Relaxed structures from a DFT study of Re at the Σ5 (210)[001] symmetric tilt grain boundary in bcc W

They can include metastable forms and reference structures, such as a clean host or a free molecule. Learned potentials proposed many of the starting structures, and made any amorphous part.

A periodic cell (ReW145), relaxed in r2SCAN with the first 21 atoms held:
146
Lattice="12.676 0 0 0 7.0861 0 0 0 26.4684" pbc="T T T"
W 3.169 1.642 0
W 10.769 1.749 0.143
W 0.669 1.755 0.319
W 5.544 4.136 1.034
W 2.366 4.169 1.057
W 8.754 4.179 1.052
W 11.907 4.211 1.064
W 7.132 6.47 1.429
W 4.016 6.428 1.463
W 10.299 6.393 1.517
W 0.834 6.362 1.565
W 5.504 6.362 24.903
W 2.322 6.428 25.006
W 8.715 6.393 24.951
W 11.882 6.47 25.039
W 0.794 4.136 25.435
W 3.972 4.169 25.412
W 7.107 4.211 25.404
W 10.26 4.179 25.416
W 5.669 1.755 26.15
W 8.245 1.749 26.325
W 5.563 1.445 2.298
W 8.789 1.417 2.397
W 2.386 1.398 2.488
W 11.906 1.383 2.524
W 0.803 3.533 3.14
W 3.969 3.548 3.107
W 10.34 3.546 3.123
W 7.161 3.552 3.094
W 5.572 5.705 3.707
W 8.74 5.697 3.744
W 2.4 5.683 3.77
W 11.908 5.68 3.789
W 0.815 0.698 4.536
W 3.993 0.703 4.485
W 7.152 0.709 4.46
W 10.317 0.702 4.514
W 2.399 2.839 5.244
W 5.569 2.843 5.188
W 8.74 2.842 5.211
W 11.906 2.842 5.264
W 0.815 4.97 5.919
W 3.984 4.97 5.886
W 7.153 4.974 5.874
W 10.322 4.973 5.904
W 2.4 0 6.636
W 5.568 0.01 6.584
W 8.736 0.008 6.607
W 11.907 -0.001 6.657
W 3.983 2.122 7.336
W 7.152 2.123 7.322
W 0.814 2.12 7.366
W 10.321 2.123 7.353
W 2.402 4.253 8.03
W 5.568 4.254 7.979
W 8.735 4.254 7.997
W 11.906 4.252 8.052
W 3.977 6.393 8.726
W 7.149 6.395 8.706
W 0.814 6.384 8.779
W 10.331 6.391 8.752
W 2.398 1.397 9.499
W 5.568 1.411 9.458
W 8.732 1.407 9.476
W 11.906 1.389 9.53
W 0.819 3.542 10.143
W 4.003 3.546 10.116
W 10.3 3.545 10.132
W 7.139 3.558 10.095
W 5.572 5.711 10.728
W 8.715 5.695 10.75
W 11.891 5.649 10.93
W 2.457 5.673 10.851
W 3.951 0.697 11.728
W 7.16 0.733 11.681
W 0.791 0.616 11.81
W 10.352 0.664 11.779
W 2.412 2.925 12.185
W 5.576 2.893 12.175
W 8.694 2.926 12.18
W 11.877 2.958 12.2
Re 7.04 5.306 12.892
W 4.496 5.354 13.124
W 9.518 5.444 13.225
W 1.949 5.357 13.392
W 12.032 5.345 13.539
W 0.772 2.886 14.296
W 3.919 2.917 14.287
W 7.125 2.939 14.284
W 10.309 2.925 14.289
W 5.55 0.628 14.642
W 8.66 0.661 14.68
W 2.376 0.702 14.753
W 11.845 0.731 14.79
W 7.098 5.631 15.488
W 3.884 5.675 15.64
W 10.295 5.691 15.71
W 0.771 5.71 15.758
W 5.51 3.536 16.328
W 8.704 3.543 16.336
W 2.334 3.546 16.358
W 11.873 3.558 16.37
W 7.102 1.376 16.933
W 0.766 1.412 17.019
W 3.934 1.393 16.975
W 10.274 1.406 16.994
W 2.355 6.39 17.748
W 5.525 6.381 17.683
W 8.68 6.386 17.705
W 11.858 6.393 17.764
W 3.933 4.249 18.443
W 7.105 4.249 18.411
W 0.766 4.249 18.496
W 10.275 4.251 18.469
W 2.351 2.118 19.137
W 5.521 2.115 19.102
W 8.689 2.119 19.113
W 11.857 2.121 19.148
W 3.937 7.085 19.836
W 7.106 7.081 19.809
W 0.765 0.006 19.887
W 10.273 0.004 19.86
W 5.522 4.967 20.547
W 2.352 4.969 20.584
W 8.69 4.97 20.562
W 11.859 4.971 20.595
W 3.938 2.837 21.227
W 7.105 2.839 21.203
W 0.766 2.841 21.284
W 10.271 2.839 21.256
W 5.522 0.695 21.932
W 2.343 0.701 21.985
W 8.694 0.7 21.953
W 11.859 0.707 22.009
W 3.939 5.683 22.7
W 7.106 5.677 22.679
W 10.274 5.694 22.724
W 0.766 5.704 22.762
W 5.536 3.531 23.328
W 8.674 3.545 23.344
W 2.368 3.547 23.363
W 11.852 3.551 23.374
W 7.108 1.381 23.945
W 3.952 1.398 23.982
W 10.224 1.415 24.071
W 0.773 1.445 24.172

A periodic cell (ReW145), relaxed in r2SCAN with the first 21 atoms held:
146
Lattice="12.676 0 0 0 7.0861 0 0 0 26.4684" pbc="T T T"
W 3.169 1.642 0
W 10.769 1.749 0.143
W 0.669 1.755 0.319
W 5.544 4.136 1.034
W 2.366 4.169 1.057
W 8.754 4.179 1.052
W 11.907 4.211 1.064
W 7.132 6.47 1.429
W 4.016 6.428 1.463
W 10.299 6.393 1.517
W 0.834 6.362 1.565
W 5.504 6.362 24.903
W 2.322 6.428 25.006
W 8.715 6.393 24.951
W 11.882 6.47 25.039
W 0.794 4.136 25.435
W 3.972 4.169 25.412
W 7.107 4.211 25.404
W 10.26 4.179 25.416
W 5.669 1.755 26.15
W 8.245 1.749 26.325
W 5.561 1.444 2.298
W 8.784 1.417 2.397
W 2.381 1.397 2.487
W 11.899 1.383 2.523
W 0.796 3.533 3.138
W 3.965 3.547 3.105
W 10.333 3.546 3.125
W 7.157 3.551 3.096
W 5.567 5.704 3.708
W 8.73 5.696 3.748
W 2.392 5.682 3.765
W 11.895 5.68 3.788
W 0.803 0.697 4.531
W 3.987 0.701 4.483
W 7.145 0.709 4.464
W 10.305 0.702 4.517
W 2.387 2.838 5.234
W 5.562 2.841 5.188
W 8.728 2.84 5.22
W 11.891 2.841 5.264
W 0.799 4.97 5.913
W 3.975 4.971 5.882
W 7.143 4.971 5.879
W 10.305 4.971 5.909
W 2.385 0.003 6.62
W 5.563 0.008 6.585
W 8.722 0.002 6.623
W 11.882 7.084 6.656
W 3.97 2.119 7.327
W 7.139 2.122 7.331
W 0.795 2.119 7.358
W 10.301 2.12 7.359
W 2.383 4.252 8.005
W 5.553 4.25 7.98
W 8.716 4.251 8.021
W 11.884 4.25 8.05
W 3.967 6.392 8.711
W 7.141 6.391 8.722
W 0.782 6.39 8.754
W 10.299 6.382 8.774
W 2.38 1.404 9.479
W 5.548 1.407 9.46
W 8.714 1.395 9.496
W 11.878 1.389 9.527
W 0.81 3.542 10.134
W 7.106 3.545 10.114
W 10.29 3.54 10.139
W 3.967 3.553 10.098
W 5.537 5.705 10.727
W 2.394 5.696 10.753
W 8.655 5.668 10.852
W 11.901 5.65 10.923
W 3.953 0.73 11.685
W 7.158 0.697 11.73
W 10.308 0.612 11.807
W 0.754 0.664 11.777
W 2.404 2.91 12.181
W 5.523 2.9 12.177
W 8.689 2.935 12.184
W 11.898 2.95 12.198
Re 4.032 5.298 12.894
W 6.565 5.384 13.13
W 1.541 5.412 13.216
W 9.101 5.362 13.407
W 11.699 5.347 13.526
W 0.77 2.918 14.293
W 3.957 2.933 14.285
W 7.163 2.924 14.284
W 10.308 2.888 14.293
W 5.522 0.632 14.649
W 2.412 0.658 14.678
W 8.696 0.706 14.751
W 11.903 0.727 14.788
W 3.965 5.63 15.488
W 7.179 5.676 15.646
W 0.772 5.689 15.703
W 10.3 5.709 15.758
W 2.365 3.541 16.339
W 5.557 3.536 16.328
W 8.735 3.547 16.355
W 11.872 3.557 16.369
W 3.958 1.374 16.939
W 0.793 1.403 16.998
W 7.127 1.395 16.97
W 10.302 1.412 17.014
W 2.383 6.383 17.709
W 5.535 6.38 17.686
W 8.71 6.391 17.742
W 11.888 6.392 17.763
W 3.955 4.249 18.417
W 7.126 4.248 18.438
W 0.79 4.25 18.473
W 10.3 4.249 18.49
W 2.371 2.118 19.121
W 5.533 2.115 19.102
W 8.709 2.118 19.129
W 11.882 2.121 19.147
W 3.947 7.08 19.819
W 7.115 7.084 19.827
W 0.791 0.005 19.873
W 10.3 0.005 19.873
W 5.532 4.966 20.548
W 2.367 4.968 20.572
W 8.706 4.97 20.573
W 11.881 4.971 20.595
W 3.947 2.837 21.218
W 7.115 2.838 21.212
W 0.783 2.839 21.274
W 10.288 2.839 21.265
W 5.527 0.695 21.932
W 2.355 0.701 21.976
W 8.707 0.698 21.961
W 11.876 0.707 22.008
W 3.945 5.682 22.695
W 7.113 5.678 22.684
W 10.288 5.694 22.73
W 0.779 5.703 22.756
W 5.54 3.531 23.329
W 8.68 3.545 23.348
W 2.375 3.547 23.359
W 11.862 3.55 23.374
W 7.112 1.381 23.945
W 3.956 1.397 23.981
W 10.232 1.416 24.075
W 0.782 1.444 24.169

A periodic cell (ReW145), relaxed in r2SCAN with the first 21 atoms held:
146
Lattice="12.676 0 0 0 7.0861 0 0 0 26.4684" pbc="T T T"
W 3.169 1.642 0
W 10.769 1.749 0.143
W 0.669 1.755 0.319
W 5.544 4.136 1.034
W 2.366 4.169 1.057
W 8.754 4.179 1.052
W 11.907 4.211 1.064
W 7.132 6.47 1.429
W 4.016 6.428 1.463
W 10.299 6.393 1.517
W 0.834 6.362 1.565
W 5.504 6.362 24.903
W 2.322 6.428 25.006
W 8.715 6.393 24.951
W 11.882 6.47 25.039
W 0.794 4.136 25.435
W 3.972 4.169 25.412
W 7.107 4.211 25.404
W 10.26 4.179 25.416
W 5.669 1.755 26.15
W 8.245 1.749 26.325
W 5.563 1.445 2.297
W 8.789 1.416 2.396
W 2.386 1.396 2.487
W 11.905 1.381 2.524
W 0.803 3.53 3.14
W 3.969 3.547 3.107
W 10.341 3.544 3.123
W 7.162 3.55 3.095
W 5.573 5.703 3.707
W 8.74 5.694 3.744
W 2.399 5.681 3.769
W 11.908 5.677 3.788
W 0.814 0.695 4.536
W 3.994 0.7 4.485
W 7.153 0.706 4.46
W 10.318 0.698 4.515
W 2.399 2.836 5.241
W 5.57 2.84 5.186
W 8.741 2.838 5.211
W 11.907 2.839 5.265
W 0.815 4.966 5.92
W 3.985 4.967 5.886
W 7.155 4.97 5.874
W 10.323 4.969 5.906
W 5.57 0.005 6.582
W 8.738 0.003 6.608
W 2.4 7.083 6.633
W 11.907 7.079 6.657
W 3.984 2.117 7.334
W 7.153 2.12 7.32
W 0.814 2.114 7.367
W 10.321 2.117 7.354
W 2.403 4.246 8.025
W 5.569 4.248 7.975
W 8.737 4.248 7.999
W 11.907 4.243 8.057
W 3.98 6.388 8.723
W 7.152 6.392 8.704
W 0.811 6.377 8.785
W 10.333 6.383 8.762
W 2.397 1.393 9.497
W 5.568 1.411 9.451
W 8.738 1.404 9.477
W 11.908 1.371 9.525
W 3.998 3.545 10.112
W 10.312 3.532 10.14
W 7.138 3.558 10.099
W 0.817 3.529 10.15
W 5.564 5.71 10.714
W 2.444 5.669 10.831
W 8.723 5.685 10.755
W 11.901 5.624 10.953
W 3.951 0.701 11.716
W 7.175 0.731 11.681
W 0.77 0.625 11.819
W 10.366 0.663 11.783
W 2.412 2.924 12.181
W 5.563 2.884 12.172
W 8.706 2.939 12.178
Re 11.887 2.875 12.169
W 6.985 5.346 12.924
W 4.398 5.353 13.083
W 9.478 5.489 13.252
W 1.874 5.381 13.366
W 11.978 5.253 13.567
W 0.764 2.882 14.277
W 3.917 2.929 14.284
W 10.315 2.915 14.268
W 7.136 2.962 14.267
W 5.542 0.622 14.661
W 2.379 0.71 14.744
W 8.658 0.68 14.694
W 11.841 0.728 14.785
W 7.112 5.651 15.54
W 3.884 5.678 15.628
W 0.764 5.711 15.744
W 10.291 5.696 15.721
W 2.329 3.548 16.349
W 5.513 3.545 16.326
W 8.71 3.546 16.333
W 11.87 3.555 16.364
W 7.1 1.393 16.94
W 0.765 1.412 17.007
W 3.934 1.4 16.974
W 10.277 1.409 16.991
W 2.355 6.393 17.742
W 5.52 6.387 17.691
W 8.681 6.393 17.715
W 11.86 6.394 17.764
W 3.933 4.253 18.44
W 7.105 4.252 18.418
W 0.766 4.252 18.489
W 10.276 4.253 18.47
W 2.351 2.122 19.132
W 5.52 2.122 19.103
W 8.69 2.124 19.115
W 11.859 2.123 19.146
W 3.935 0.002 19.835
W 7.105 0 19.812
W 0.766 0.009 19.884
W 10.274 0.008 19.862
W 5.52 4.971 20.549
W 2.352 4.972 20.581
W 8.691 4.974 20.564
W 11.86 4.974 20.594
W 3.936 2.84 21.226
W 7.105 2.842 21.204
W 0.766 2.843 21.281
W 10.272 2.841 21.257
W 5.521 0.699 21.932
W 2.343 0.704 21.983
W 8.694 0.702 21.955
W 11.86 0.709 22.007
W 3.939 5.685 22.699
W 7.106 5.68 22.68
W 10.275 5.696 22.725
W 0.766 5.705 22.761
W 5.535 3.533 23.328
W 8.674 3.547 23.344
W 2.368 3.549 23.362
W 11.853 3.552 23.373
W 7.107 1.383 23.945
W 3.952 1.399 23.981
W 10.225 1.416 24.072
W 0.774 1.445 24.171

A periodic cell (ReW145), relaxed in r2SCAN with the first 21 atoms held:
146
Lattice="12.676 0 0 0 7.0861 0 0 0 26.4684" pbc="T T T"
W 3.169 1.642 0
W 10.769 1.749 0.143
W 0.669 1.755 0.319
W 5.544 4.136 1.034
W 2.366 4.169 1.057
W 8.754 4.179 1.052
W 11.907 4.211 1.064
W 7.132 6.47 1.429
W 4.016 6.428 1.463
W 10.299 6.393 1.517
W 0.834 6.362 1.565
W 5.504 6.362 24.903
W 2.322 6.428 25.006
W 8.715 6.393 24.951
W 11.882 6.47 25.039
W 0.794 4.136 25.435
W 3.972 4.169 25.412
W 7.107 4.211 25.404
W 10.26 4.179 25.416
W 5.669 1.755 26.15
W 8.245 1.749 26.325
W 5.555 1.443 2.299
W 8.781 1.417 2.393
W 2.381 1.396 2.488
W 11.9 1.382 2.523
W 0.798 3.53 3.14
W 3.962 3.546 3.11
W 7.152 3.549 3.094
W 10.334 3.544 3.121
W 5.559 5.702 3.71
W 8.727 5.694 3.739
W 2.391 5.68 3.773
W 11.9 5.677 3.785
W 0.807 0.693 4.537
W 3.98 0.699 4.49
W 7.136 0.706 4.46
W 10.305 0.697 4.51
W 2.386 2.835 5.249
W 5.553 2.838 5.191
W 8.723 2.838 5.204
W 11.894 2.837 5.258
W 0.802 4.964 5.921
W 3.968 4.965 5.894
W 7.132 4.969 5.873
W 10.306 4.967 5.898
W 5.545 0.003 6.591
W 8.713 0.002 6.597
W 2.385 7.077 6.647
W 11.894 7.081 6.645
W 3.963 2.116 7.345
W 7.128 2.118 7.319
W 10.3 2.116 7.344
W 0.797 2.112 7.368
W 2.378 4.241 8.047
W 5.544 4.246 7.989
W 8.711 4.247 7.983
W 11.883 4.243 8.036
W 7.124 6.39 8.703
W 10.302 6.387 8.733
W 0.795 6.375 8.787
W 3.948 6.38 8.753
W 2.37 1.371 9.517
W 5.537 1.402 9.468
W 8.706 1.407 9.457
W 11.882 1.39 9.508
W 3.963 3.531 10.135
W 10.274 3.542 10.118
W 7.129 3.555 10.098
W 0.785 3.527 10.15
W 5.545 5.685 10.747
W 8.703 5.704 10.719
W 11.827 5.663 10.847
W 2.384 5.626 10.938
W 7.1 0.73 11.679
W 10.322 0.698 11.731
W 0.82 0.619 11.823
W 3.905 0.666 11.769
Re 2.383 2.869 12.166
W 5.555 2.923 12.176
W 8.698 2.889 12.173
W 11.855 2.936 12.185
W 7.223 5.339 12.918
W 9.797 5.377 13.109
W 4.721 5.475 13.232
W 12.314 5.385 13.397
W 2.219 5.251 13.552
W 0.804 2.881 14.276
W 3.93 2.915 14.266
W 10.333 2.932 14.286
W 7.118 2.96 14.265
W 8.7 0.626 14.667
W 5.586 0.669 14.685
W 2.406 0.722 14.773
W 11.864 0.717 14.756
W 7.133 5.648 15.533
W 10.347 5.68 15.648
W 0.793 5.711 15.75
W 3.941 5.69 15.709
W 5.53 3.544 16.328
W 8.727 3.544 16.329
W 2.362 3.552 16.359
W 11.905 3.55 16.356
W 7.134 1.39 16.939
W 0.789 1.412 17.008
W 3.957 1.405 16.983
W 10.298 1.402 16.982
W 5.554 6.391 17.708
W 8.714 6.387 17.699
W 2.372 6.394 17.758
W 11.877 6.393 17.75
W 7.13 4.25 18.416
W 0.786 4.251 18.491
W 3.955 4.252 18.457
W 10.298 4.253 18.453
W 2.367 2.12 19.14
W 5.541 2.121 19.108
W 8.711 2.123 19.11
W 11.874 2.123 19.139
W 3.953 0.003 19.846
W 7.13 7.085 19.812
W 0.777 0.009 19.884
W 10.292 0.004 19.851
W 2.365 4.971 20.585
W 5.539 4.971 20.553
W 8.709 4.972 20.561
W 11.873 4.972 20.591
W 3.95 2.839 21.233
W 7.121 2.842 21.204
W 0.777 2.842 21.281
W 10.286 2.841 21.251
W 5.535 0.697 21.935
W 2.352 0.703 21.985
W 8.708 0.703 21.951
W 11.869 0.709 22.006
W 3.948 5.684 22.702
W 7.119 5.68 22.68
W 10.285 5.695 22.722
W 0.774 5.705 22.76
W 5.543 3.533 23.33
W 8.682 3.547 23.343
W 2.373 3.548 23.363
W 11.857 3.552 23.372
W 7.114 1.383 23.945
W 3.958 1.399 23.982
W 10.231 1.416 24.071
W 0.777 1.445 24.172

A periodic cell (ReW145), relaxed in r2SCAN with the first 21 atoms held:
146
Lattice="12.676 0 0 0 7.0861 0 0 0 26.4684" pbc="T T T"
W 3.169 1.642 0
W 10.769 1.749 0.143
W 0.669 1.755 0.319
W 5.544 4.136 1.034
W 2.366 4.169 1.057
W 8.754 4.179 1.052
W 11.907 4.211 1.064
W 7.132 6.47 1.429
W 4.016 6.428 1.463
W 10.299 6.393 1.517
W 0.834 6.362 1.565
W 5.504 6.362 24.903
W 2.322 6.428 25.006
W 8.715 6.393 24.951
W 11.882 6.47 25.039
W 0.794 4.136 25.435
W 3.972 4.169 25.412
W 7.107 4.211 25.404
W 10.26 4.179 25.416
W 5.669 1.755 26.15
W 8.245 1.749 26.325
W 5.563 1.444 2.297
W 8.789 1.417 2.396
W 2.386 1.397 2.487
W 11.905 1.382 2.523
W 0.803 3.532 3.14
W 3.969 3.547 3.107
W 10.34 3.546 3.123
W 7.161 3.551 3.094
W 5.573 5.704 3.707
W 8.74 5.696 3.744
W 2.399 5.682 3.768
W 11.907 5.679 3.787
W 0.814 0.697 4.536
W 3.993 0.701 4.485
W 7.152 0.708 4.461
W 10.317 0.701 4.515
W 2.398 2.837 5.241
W 5.569 2.841 5.187
W 8.74 2.84 5.211
W 11.906 2.841 5.264
W 0.815 4.968 5.919
W 3.985 4.968 5.886
W 7.154 4.972 5.874
W 10.322 4.971 5.904
W 5.569 0.007 6.585
W 8.737 0.005 6.607
W 2.4 7.085 6.631
W 11.906 7.083 6.656
W 3.984 2.118 7.338
W 7.152 2.122 7.324
W 0.814 2.118 7.366
W 10.32 2.121 7.353
W 2.401 4.25 8.024
W 5.568 4.247 7.976
W 8.736 4.252 7.997
W 11.906 4.248 8.053
W 3.98 6.389 8.726
W 7.151 6.393 8.706
W 0.813 6.383 8.776
W 10.329 6.388 8.754
W 2.4 1.396 9.494
W 5.567 1.408 9.46
W 8.731 1.405 9.475
W 11.906 1.384 9.531
W 0.824 3.539 10.144
W 4.002 3.543 10.118
W 10.302 3.541 10.133
W 7.132 3.555 10.104
W 5.564 5.703 10.71
W 2.445 5.671 10.828
W 8.716 5.686 10.753
W 11.901 5.643 10.941
W 3.972 0.704 11.739
W 7.16 0.729 11.698
W 0.797 0.622 11.802
W 10.345 0.66 11.774
W 2.423 2.9 12.182
Re 5.564 2.881 12.162
W 8.693 2.921 12.18
W 11.883 2.952 12.201
W 6.972 5.344 12.925
W 4.39 5.346 13.076
W 9.472 5.452 13.243
W 1.87 5.352 13.36
W 11.977 5.33 13.554
W 0.772 2.883 14.295
W 3.938 2.921 14.276
W 7.114 2.95 14.26
W 10.304 2.92 14.288
W 5.543 0.61 14.653
W 2.389 0.698 14.736
W 8.653 0.67 14.689
W 11.846 0.731 14.796
W 7.117 5.643 15.534
W 3.886 5.668 15.617
W 0.769 5.709 15.749
W 10.287 5.696 15.721
W 5.515 3.539 16.326
W 8.705 3.543 16.336
W 2.336 3.545 16.351
W 11.87 3.559 16.37
W 7.103 1.388 16.938
W 0.768 1.411 17.015
W 3.935 1.395 16.968
W 10.276 1.408 16.998
W 2.358 6.39 17.741
W 5.522 6.382 17.687
W 8.681 6.39 17.714
W 11.861 6.394 17.765
W 3.934 4.25 18.44
W 7.106 4.249 18.419
W 0.768 4.25 18.491
W 10.276 4.252 18.471
W 2.352 2.119 19.133
W 5.521 2.117 19.103
W 8.69 2.121 19.116
W 11.859 2.122 19.148
W 3.937 7.085 19.833
W 7.105 7.083 19.812
W 0.767 0.007 19.885
W 10.275 0.005 19.863
W 5.521 4.968 20.549
W 2.353 4.97 20.581
W 8.691 4.972 20.564
W 11.861 4.972 20.595
W 3.938 2.838 21.226
W 7.105 2.84 21.205
W 0.767 2.841 21.282
W 10.272 2.84 21.258
W 5.522 0.697 21.932
W 2.343 0.702 21.983
W 8.694 0.701 21.955
W 11.86 0.708 22.008
W 3.939 5.683 22.699
W 7.106 5.678 22.68
W 10.275 5.694 22.726
W 0.767 5.704 22.761
W 5.536 3.532 23.328
W 8.674 3.546 23.345
W 2.369 3.548 23.362
W 11.853 3.551 23.375
W 7.108 1.381 23.945
W 3.952 1.398 23.982
W 10.225 1.416 24.072
W 0.774 1.445 24.171

A periodic cell (ReW145), relaxed in r2SCAN with the first 21 atoms held:
146
Lattice="12.676 0 0 0 7.0861 0 0 0 26.4684" pbc="T T T"
W 3.169 1.642 0
W 10.769 1.749 0.143
W 0.669 1.755 0.319
W 5.544 4.136 1.034
W 2.366 4.169 1.057
W 8.754 4.179 1.052
W 11.907 4.211 1.064
W 7.132 6.47 1.429
W 4.016 6.428 1.463
W 10.299 6.393 1.517
W 0.834 6.362 1.565
W 5.504 6.362 24.903
W 2.322 6.428 25.006
W 8.715 6.393 24.951
W 11.882 6.47 25.039
W 0.794 4.136 25.435
W 3.972 4.169 25.412
W 7.107 4.211 25.404
W 10.26 4.179 25.416
W 5.669 1.755 26.15
W 8.245 1.749 26.325
W 5.566 1.445 2.297
W 8.791 1.417 2.396
W 2.389 1.397 2.486
W 11.908 1.382 2.523
W 0.806 3.531 3.139
W 3.972 3.548 3.106
W 10.343 3.546 3.123
W 7.164 3.551 3.095
W 5.577 5.704 3.707
W 8.744 5.695 3.744
W 2.403 5.683 3.768
W 11.911 5.679 3.787
W 0.819 0.697 4.535
W 3.998 0.702 4.484
W 7.157 0.708 4.46
W 10.322 0.7 4.514
W 2.404 2.838 5.241
W 5.575 2.842 5.187
W 8.745 2.84 5.211
W 11.911 2.84 5.263
W 0.821 4.969 5.918
W 3.991 4.969 5.885
W 7.16 4.973 5.874
W 10.328 4.971 5.905
W 5.576 0.009 6.583
W 8.743 0.007 6.608
W 2.407 7.085 6.632
W 11.913 7.083 6.655
W 3.991 2.119 7.334
W 7.16 2.123 7.321
W 0.821 2.117 7.364
W 10.328 2.119 7.352
W 11.915 4.248 8.049
W 2.41 4.251 8.026
W 5.577 4.253 7.977
W 8.744 4.254 7.998
W 3.988 6.391 8.725
W 7.161 6.396 8.706
W 0.822 6.383 8.778
W 10.337 6.388 8.76
W 2.408 1.396 9.493
W 5.576 1.415 9.453
W 8.744 1.409 9.48
W 11.919 1.383 9.528
W 0.831 3.538 10.14
W 4.008 3.547 10.113
W 10.32 3.538 10.127
W 7.148 3.565 10.099
W 5.575 5.716 10.722
W 2.457 5.676 10.836
W 8.737 5.692 10.756
W 11.92 5.638 10.938
W 3.962 0.701 11.715
W 7.177 0.747 11.68
W 0.79 0.624 11.811
W 10.352 0.663 11.798
W 2.42 2.913 12.181
W 5.569 2.886 12.171
W 11.891 2.948 12.199
W 8.718 2.962 12.183
W 7.027 5.334 12.915
W 4.428 5.346 13.097
Re 9.496 5.572 13.236
W 1.887 5.348 13.366
W 11.966 5.333 13.553
W 0.765 2.887 14.299
W 3.915 2.918 14.287
W 7.122 2.946 14.271
W 10.291 2.958 14.285
W 5.544 0.623 14.657
W 2.374 0.7 14.749
W 8.658 0.664 14.674
W 11.836 0.746 14.789
W 7.093 5.638 15.532
W 3.876 5.675 15.63
W 0.757 5.715 15.745
W 10.271 5.692 15.715
W 5.504 3.537 16.329
W 8.691 3.538 16.342
W 2.325 3.547 16.355
W 11.86 3.564 16.369
W 7.09 1.383 16.941
W 0.758 1.414 17.016
W 3.925 1.395 16.974
W 10.266 1.409 16.99
W 2.347 6.391 17.743
W 5.513 6.382 17.69
W 8.674 6.388 17.709
W 11.851 6.395 17.762
W 7.097 4.248 18.421
W 3.925 4.25 18.442
W 0.759 4.252 18.491
W 10.268 4.253 18.472
W 2.344 2.12 19.135
W 5.513 2.117 19.105
W 8.683 2.12 19.117
W 11.852 2.123 19.147
W 3.929 7.085 19.836
W 7.099 7.082 19.814
W 0.76 0.008 19.885
W 10.269 0.006 19.861
W 5.515 4.968 20.55
W 2.346 4.97 20.583
W 8.685 4.972 20.564
W 11.854 4.973 20.595
W 3.932 2.838 21.227
W 7.101 2.839 21.206
W 0.761 2.842 21.282
W 10.267 2.84 21.258
W 5.518 0.696 21.933
W 2.338 0.702 21.984
W 8.69 0.7 21.955
W 11.855 0.708 22.008
W 3.935 5.684 22.7
W 7.102 5.678 22.681
W 10.271 5.694 22.725
W 0.763 5.705 22.761
W 5.533 3.531 23.329
W 8.671 3.546 23.345
W 2.366 3.548 23.363
W 11.85 3.551 23.374
W 7.105 1.381 23.945
W 3.95 1.399 23.982
W 10.223 1.415 24.072
W 0.771 1.445 24.172
